First-principles data

trigonal Cd2Hg2Se3Te (P3m1) by DFT (PBEsol) -> lowest optical phonon frequency at Γ (imaginary shown as negative) 19.34 cm⁻¹
tetragonal CsNaPdH2 (I4mm), -0.75% biaxial strain in the (001) plane by HSE12s -> theoretical energy gap 0.76 eV
rhombohedral Ti2InS (R3m) by PET-MAD-S 1.6 (machine-learned potential) (remark: without LO-TO splitting) -> highest optical phonon frequency at Γ 410 cm⁻¹
Co4As4SeS3 (R3) by PET-OMat-S (machine-learned potential) -> bulk elastic modulus 131 GPa
hexagonal SnSTe (P63mc), -1% uniaxial strain along [1-100] by r²SCAN+D3(BJ) -> avg. transverse strain ε_T 0.411 %
Hg2SiGeP4 (I-4) by HSE06 hybrid DFT -> enthalpy of formation -0.08 eV per atom
monoclinic ordered SnS0.5Se1.5 (C2/m) by rVV10 -> volume 26.3 Å³ per atom
hexagonal V2ZnN (P63/mmc) by revTPSS (remark: doubtful: it includes the strain energy of another functional's geometry) -> enthalpy of formation -0.67 eV per atom
monoclinic molybdenum diarsenide (C2/m) by PET-MAD-S 1.6 (machine-learned potential) -> lowest optical phonon frequency at Γ (imaginary shown as negative) 139.2 cm⁻¹
tetragonal CaCuCN (P4/nmm) by HISS -> theoretical energy gap 0.00 eV
CaPb2Br5Cl (Cm) by DFT (PBEsol) (remark: without LO-TO splitting) -> highest optical phonon frequency at Γ 223 cm⁻¹
antiperovskite Y3SnC by r2SCAN meta-GGA -> a 4.887 angstrom, calculated density 5.654 g/cm³, average nearest-neighbor distance 2.646 angstrom, mean nearest-neighbour (NN) distance of tin for a coordination number of 12 3.456 angstrom
cubic TiRhCuGa (F-43m) by r2SCAN meta-GGA -> a 6.043 angstrom, calculated density 8.549 g/cm³, average nearest-neighbor distance 2.617 angstrom, shortest Ga–X distance (X in the first shell) 2.617 angstrom, first-shell Ga bond distance (max.) 2.617 angstrom
orthorhombic Si2CGe (Pmm2), -2.25% uniaxial strain along [010] by DFT (PBEsol) (remark: doubtful: the k-mesh, or the interpolation on it, may be too coarse) -> energy difference ΔE with respect to the unstrained lattice 3.214 meV atom⁻¹, uniaxial stress (tension positive) -2.724 GPa
Ag2WTe4 (I-42m) by DFT-LDA -> volume 28.7 Å³ per atom
rhombohedral In3Al2P4Sb (R3m) by PET-OMat-S (machine-learned potential) (remark: without LO-TO splitting) -> highest optical phonon frequency at Γ 418 cm⁻¹